Crystal; Symmetry; System; Functional; Remark; Result
the reaction MoO2(NH2)Br2* → MoO2(NH)Br2* + H* on Mo/N-terminated β-Mo2N(001); -; -; rev-vdW-DF2; this method missed its lab check; energy barrier for the surface reaction from the adsorbed initial state 1.62 eV
Ru2B3; No. 194; at the r2SCAN equilibrium geometry; DFT (r2SCAN); -; average Fermi velocity 7.25 ×10⁵ m/s
ZnInGaO4; No. 160; P_O center, modeled as an ordered structure, defect of charge -1 at the oxygen site surrounded by 3 Ga and 1 Zn atoms; HSE06 (partly with r²SCAN force constants) + T-matrix; "not checked against measurements; the defect's scattering is probably a little low; a weak resonance can come from the cell's size; the real, disordered material conducts heat much less well"; phonon frequency at the scattering resonance 1.8 THz
low quartz (SiO2); -; Zn_i center; hybrid DFT (HSE06); "a lower state may be missing; this method missed its lab check"; "most positive stable charge state 2 e; lowest stable charge state -2 e"